First-principles data

Within DFT (r2SCAN), CoPdGe2Si2 (R-3m) is found to have a density of 6.697 g/cm³, a mean distance to the nearest neighbour of 2.369 Å, a lattice constant a of 3.856 Å, a lattice constant c of 21.19 Å and a mean distance from the Pd site to its 8 nearest neighbours of 2.594 Å.
V7W (I4/mmm) was studied in DFT (r2SCAN), where its density of states within about 0.2 eV of the Fermi level equals 1.506 states/eV per atom.
Within DFT (r2SCAN), BaSrICl3 (R3m, no. 160) is found to have a hole mass (harmonic mean over directions) of 2.094 m_e and a highest zone-centre vibration of the computed cell of 189.2 cm⁻¹.
Sc2PbSnO6 (R3) (+3% biaxial strain in the (0001) plane) was studied in LAK, where its calculated smallest direct gap equals 2.831 eV.
Hf2Si2SeS (P4mm) was studied in N12 (remark: without LO-TO splitting), where its top optical phonon equals 347 cm⁻¹.
Cu2Ga2Se3S (C2, no. 5) was studied in DFT (r2SCAN), where its lowest optical phonon at the zone centre (negative if imaginary) equals 67.12 cm⁻¹.
Within PET-OMat-S (machine-learned potential), stannite-type Cu2ZnGeSe4 is found to have a lowest optical phonon at the zone centre (negative if imaginary) of 62.04 cm⁻¹.
Pb3Se4 (C2/m, no. 12) was studied in DFT-PBEsol, where its lowest optical phonon at the zone centre (negative if imaginary) equals 38.57 cm⁻¹.
BaSb2Al2O7 (R32, no. 155) was studied in hybrid DFT (HSE06), where its calculated smallest direct gap equals 4.742 eV.
SiTe (Fm-3m) was studied in RPA@r2SCAN, where its energy relative to the Cmc21 structure equals 299.6 meV/atom.
ScGa2AlN4 (I-4, no. 82) was studied in MACE-MPA-0 (machine-learned potential), where its elastic constant C44 equals 113.5 GPa, its Poisson's ratio (Hill average) equals 0.286, its longitudinal speed of sound in a polycrystal equals 7.573 km/s, its transverse speed of sound in a polycrystal equals 4.149 km/s and its elastic Debye temperature equals 601.2 K.
half-Heusler TiPtGe (F-43m) (-1% uniaxial strain along [001]) was studied in WC (remark: without LO-TO splitting), where its top optical phonon equals 252 cm⁻¹.